α-cristobalite SiO$_{2}$(101) surface with a single-silanol density of 4.9 nm⁻², reaction O-SnCl* + Sb(SiMe3)3 → O-Sn(Sb(SiMe3)2)* + SiMe3Cl (ligand swap with a co-reactant; following O-H* + SnCl2 → O-SnCl* + HCl; the grafted Sn is bonded to one O and one OH of the surface), 1.63 nm² cell; HSE06-D3(BJ)//r²SCAN+rVV10 (remark: not checked against measurements); adsorption energy before reaction (negative if bound) -1.38 eV; overall reaction energy, from separated reactants to separated products -0.43 eV; energy of the adsorbed products relative to the separated reactants, before desorption -0.79 eV; E$_{des}$ (product) 0.37 eV
LaF$_{3}$(0001) facet, ligand transfer F* + AlCl(CH3)2 → Cl* + AlF(CH3)2, which hands Cl to a top La atom (originally bonded to 9 F; already with 1 Cl in place of as many F), 1.33 nm² cell; RPBE//r²SCAN+rVV10 (remark: not checked against measurements); adsorption energy before reaction (negative if bound) -0.62 eV
bare Si(111), with adatoms and rest atoms (2×2), etch step CH2F2(g) → CH2F (on 1 Si) + F (on 1 Si) (CH2F2 breaking its C-F bond), 1.54 nm² cell; HSE06-D3(BJ)//r²SCAN+rVV10 (remark: not checked against measurements); adsorption energy before reaction (negative if bound) -0.26 eV; reaction energy referenced to the separated reactants -3.30 eV
AlSb(110) clean surface, reaction Al(CH3)3(g) → Al(CH3)2* + CH3* (dissociative adsorption; Al(CH3)2 goes to the Sb atom and CH3 to the Al atom) at two bonded surface atoms (bare Al and bare Sb), 1.61 nm² cell; rev-vdW-DF2//r²SCAN+rVV10 (remark: not checked against measurements); adsorption energy before reaction (negative if bound) -0.97 eV; energy of reaction, from isolated reactants to product -1.20 eV